First-principles data

crystal & symmetry & system & functional & remark & result \\
\hline
Ag2GeSeTe & P21/m & - & DFT-HSE06 & - & computed direct band gap 0.738 eV \\
Pb$_2$GeSi$_7$ & Imm2 & - & DFT-r2SCAN & - & volume 23.7 A^3/atom \\
Ga5P2As2Sb & R3m & +1% biaxial strain in the (10-10) plane, other dimensions held & GFN1-xTB (tight binding) & - & E$_{strain}$ 2.044 meV/atom; average in-plane normal stress (+ tensile, − compressive) 1.342 GPa \\
RuTi & R-3m & - & DFT-r2SCAN & - & elastic constant C$_{33}$ 354.7 GPa; elastic constant C$_{44}$ 139.8 GPa; highest zone-center phonon frequency of the computed cell 282.8 cm^-1; ν$_{VRH}$ 0.284; longitudinal acoustic velocity (polycrystalline average) 6.723 km/s; aggregate shear-wave velocity V$_S$ 3.694 km/s \\
Ti$_8$Zn$_3$Pt & C2/m & - & PBEsol+DMFT & - & largest persistent d-electron local moment in the paramagnet 0.120 μB; largest unscreened (instantaneous) d-shell local moment 1.680 μB; quasiparticle mass renormalisation 1.171 \\
rocksalt lead selenide & - & biaxially strained by +1% in the (110) plane & rVV10 & - & E$_{strain}$ 1.694 meV/atom; average in-plane normal stress (+ tensile, − compressive) 0.880 GPa \\
AuMnO2 & C2/m & - & DFT-r2SCAN & not the ground state & magnetic moment per atom 1.00 μB per atom \\
Pb$_2$Sb$_2$STe$_4$ & R3m & - & r²SCAN+rVV10 & without LO-TO splitting & top zone-centre optical mode 208 cm^-1 \\
AlIrF$_6$ & R-3 & - & DFT (LDA) & doubtful & harmonic mean of the directional hole effective masses 6.547 m0 \\
Pb2SBr2 & R-3m & - & r²SCAN+rVV10 & - & harmonic mean of the directional hole effective masses 0.481 m0 \\
MgCdZn2TeSe3 & Cm & +0.75% shear strain between [010] and [001] & DFT-PBEsol & - & lowest zone-center optical phonon frequency (negative if imaginary) 52.26 cm^-1 \\
nickel monosilicide (NiSi) & C2/m & - & LDA (VWN) & - & density of states within about 0.2 eV of the Fermi energy 0.396 states/eV per atom; average band velocity magnitude at E$_F$ 7.858 10⁵ m/s \\
CaC$_2$N$_2$Se$_2$ & C2/c & under uniaxial strain of +1.2% in the [010] direction & DFT-HSE06 & - & cell length a 10.30 Å; unit cell dimension b 6.624 Å; c-axis length 7.953 Å; density 3.061 g/cc; mean nearest-neighbour distance 1.543 Å; d$_{min}$(N–first shell) 1.171 Å \\
BiTe$_2$ & C2/m & - & DFT-r2SCAN & - & volume 36.8 A^3/atom \\
CuAu$_3$F$_8$ & C2/m & - & r²SCAN+D3(BJ) & - & conduction-band effective mass 2.62 m0 \\
Mg4Mn3RuAl4 & Immm & - & DFT-PBEsol & - & density 3.597 g/cc; mean nearest-neighbour distance 2.566 Å; cell length a 5.594 Å; unit cell dimension b 8.326 Å; c-axis length 9.338 Å; average distance between Ru and its 10 nearest neighbours 2.647 Å \\